K2MgHF3 (Immm)
functional: r²SCAN
mean Bader basin volume (K): 18.9 Å³
mean Bader basin volume (Mg): 4.8 Å³
mean Bader basin volume (H): 11.6 Å³
mean Bader basin volume (F): 15.9 Å³

ScRhAl₂ (Pnma, orthorhombic)
functional: r²SCAN
mean Bader basin volume (Sc): 11.7 Å³
mean Bader basin volume (Rh): 33.6 Å³
mean Bader basin volume (Al): 11.3 Å³

C₃H₉Cl₃MnN₂O₂ (Pca2₁, orthorhombic)
functional: r2SCAN+U+rVV10
mean Bader basin volume (N): 14.2 Å³
mean Bader basin volume (H): 3.4 Å³
mean Bader basin volume (Mn): 10.9 Å³
mean Bader basin volume (C): 11.1 Å³
mean Bader basin volume (O): 18.0 Å³
mean Bader basin volume (Cl): 30.6 Å³

Au₂SnBi (R3m, rhombohedral)
functional: r2SCAN+rVV10
mean Bader basin volume (Au): 25.5 Å³
mean Bader basin volume (Sn): 20.9 Å³
mean Bader basin volume (Bi): 25.3 Å³

Ag₂MgF₄ (Cmmm, orthorhombic)
functional: r²SCAN
mean Bader basin volume (Ag): 20.0 Å³
mean Bader basin volume (Mg): 4.4 Å³
mean Bader basin volume (F): 13.9 Å³

Rb₂Sb₃ (Fmmm, orthorhombic)
functional: r2SCAN+rVV10
mean Bader basin volume (Rb): 31.2 Å³
mean Bader basin volume (Sb): 48.3 Å³

Cr4ZnGeN2 (P-6m2)
functional: r²SCAN
mean Bader basin volume (Cr): 10.0 Å³
mean Bader basin volume (Zn): 16.7 Å³
mean Bader basin volume (Ge): 17.3 Å³
mean Bader basin volume (N): 9.9 Å³

Sc₂Pd₃Au₄ (C2/m, monoclinic)
functional: r²SCAN
mean Bader basin volume (Sc): 10.1 Å³
mean Bader basin volume (Pd): 17.5 Å³
mean Bader basin volume (Au): 19.8 Å³

LaAu₄Ge (Cmcm, orthorhombic)
functional: r²SCAN
mean Bader basin volume (La): 20.6 Å³
mean Bader basin volume (Au): 21.9 Å³
mean Bader basin volume (Ge): 15.9 Å³

Pt₂TiAl (Pmmn, orthorhombic)
functional: r²SCAN
mean Bader basin volume (Pt): 22.2 Å³
mean Bader basin volume (Ti): 9.1 Å³
mean Bader basin volume (Al): 6.3 Å³

MgTi₅Co₆ (Immm, orthorhombic)
functional: r²SCAN
mean Bader basin volume (Mg): 5.1 Å³
mean Bader basin volume (Ti): 9.9 Å³
mean Bader basin volume (Co): 17.5 Å³

Y₂Pd₄InSn (P3̄m1, trigonal)
functional: r²SCAN
mean Bader basin volume (Y): 15.3 Å³
mean Bader basin volume (Pd): 21.9 Å³
mean Bader basin volume (In): 20.4 Å³
mean Bader basin volume (Sn): 22.6 Å³

ordered Ta₂.₅Nb₀.₅Pt (P4̄m2, tetragonal)
functional: r²SCAN
mean Bader basin volume (Ta): 15.5 Å³
mean Bader basin volume (Nb): 14.8 Å³
mean Bader basin volume (Pt): 22.8 Å³

CsCuCo₂Cl₈ (R3̄, rhombohedral)
functional: r2SCAN+U+rVV10
mean Bader basin volume (Cs): 36.1 Å³
mean Bader basin volume (Cu): 9.5 Å³
mean Bader basin volume (Co): 12.5 Å³
mean Bader basin volume (Cl): 28.0 Å³

BaAc₂Mn₂O₇ (I4/mmm, tetragonal)
functional: r2SCAN+U
mean Bader basin volume (Ba): 21.1 Å³
mean Bader basin volume (Mn): 7.8 Å³
mean Bader basin volume (Ac): 20.8 Å³
mean Bader basin volume (O): 12.9 Å³

NaLiTl₂Cl₄ (Imma, orthorhombic)
functional: r2SCAN+rVV10
mean Bader basin volume (Na): 9.2 Å³
mean Bader basin volume (Li): 4.2 Å³
mean Bader basin volume (Tl): 30.1 Å³
mean Bader basin volume (Cl): 32.3 Å³